formula  system  method  remark  result
amorphous HfO2 with 6.7 OH/nm²  reaction O-[C6H15Si]* + Hf(NMe2)4 → O-Hf(NMe2)3* + [C6H15Si]NMe2 (Hf(NMe2)4 = tetrakis(dimethylamido)hafnium) at a full inhibitor layer of butyl(dimethylamino)dimethylsilane (bound by SiMe2(nBu)(NMe2) + H* → SiC6H15* + C2H7N; 2.5 per nm²), less one molecule per cell,, supercell area of 1.19 nm²  optB88-vdW//r²SCAN+rVV10  not checked against measurements; from a constrained structure, not a true saddle; one patch of a glass that a learned potential made  transition-state energy (relative to the separated reactants) 1.09 eV; activation barrier (from the adsorbed state) 1.92 eV
bare Cu(100)  reaction [C6H6N]* + Hf(NMe2)4 → NMe2* + [C6H6N]Hf(NMe2)3 (Hf(NMe2)4 = tetrakis(dimethylamido)hafnium) at a full inhibitor layer of aniline (bound by aniline → C6H6N* + ½ H2; 3.9 per nm²), 1.01 nm² cell  rev-vdW-DF2//r²SCAN+rVV10  not checked against measurements; a surface atom is drawn up, over an unknown barrier; an inhibitor lifts off the surface, over an unknown barrier; an unconfirmed saddle  transition-state energy (relative to the separated reactants) 1.26 eV; activation barrier (from the adsorbed state) 1.94 eV
bare Ru(0001) surface  reaction RuO4 → RuO3* + O* at a full inhibitor layer of butanoic acid (bound by nPrCOOH → C4H7O2* + ½ H2; 6.3 per nm²), less one molecule per cell,, supercell area of 1.57 nm²  rev-vdW-DF2//r²SCAN+rVV10  not checked against measurements; the inhibitors move aside, over an unknown barrier; the top may be a constrained point on the way into the layer  transition-state energy (relative to the separated reactants) 0.02 eV; shift of the transition-state energy by the inhibitor (inhibited less uninhibited surface, each at its best site) 4.56 eV